Calculated properties

r2SCAN gives W3ZnBi4O16 (No. 37) a total magnetic moment per atom of 0.0 μB per atom.

r2SCAN predicts that BeAs2O6 (No. 5) has a total magnetic moment per atom of 0.0 μB per atom.

r2SCAN predicts that LuCs3As2 (No. 72) has a total magnetic moment per atom of 0.0 μB per atom.

r2SCAN gives Zr8Ru2N5 (P4/mmm) a total magnetic moment per atom of 0.0 μB per atom.

r2SCAN gives Be4ZnSe5 (No. 82) a total magnetic moment per atom of 0.0 μB per atom.

r2SCAN+rVV10 gives Y3AsSe3 (No. 71) a total magnetic moment per atom of 0.0 μB per atom.

r2SCAN+rVV10 predicts that Sb2SeS2 (No. 12) has a total magnetic moment per atom of 0.0 μB per atom.

r2SCAN gives Be2Zn2Se3S (No. 31) a total magnetic moment per atom of 0.0 μB per atom.

r2SCAN+rVV10 gives CoHf2Te2 (C2/m) a total magnetic moment per atom of 0.0 μB per atom.

r2SCAN+rVV10 gives Cs2C9 (No. 191) a total magnetic moment per atom of 0.0 μB per atom.

r2SCAN gives Li2CaRuSi (P4/nmm) a total magnetic moment per atom of 0.0 μB per atom.

r2SCAN+rVV10 gives LaC9 (No. 191) a total magnetic moment per atom of 0.0 μB per atom.

r2SCAN gives Hg3MgCa2O6 (No. 193) a total magnetic moment per atom of 0.0 μB per atom.

r2SCAN predicts that VAgF6 (No. 12) has a total magnetic moment per atom of 0.0 μB per atom.

r2SCAN gives Co15CuB16 (Pm) a total magnetic moment per atom of 0.0 μB per atom.

r2SCAN gives MgLi6SiAs4 (No. 121) a total magnetic moment per atom of 0.0 μB per atom.

r2SCAN+rVV10 gives Ba3H2Si2O6 (No. 31) a total magnetic moment per atom of 0.0 μB per atom.

HSE06 gives Li4Cs2Se2S (No. 139) a total magnetic moment per atom of 0.0 μB per atom.

r2SCAN predicts that Sn3Sr5 (No. 140) has a total magnetic moment per atom of 0.0 μB per atom.

r2SCAN+U+rVV10 gives W8Ca7TlO32 (No. 81) a total magnetic moment per atom of 0.0 μB per atom.

r2SCAN predicts that CdTi2N (No. 12) has a total magnetic moment per atom of 0.0 μB per atom.

PBEsol predicts that AcSi2 (No. 191) has a total magnetic moment per atom of 0.0 μB per atom.

r2SCAN gives Pt3In2 (P63/mmc) a total magnetic moment per atom of 0.0 μB per atom.

r2SCAN gives MoNdN3 (No. 161) (remark: 4f moments left out) a total magnetic moment per atom of 0.0 μB per atom.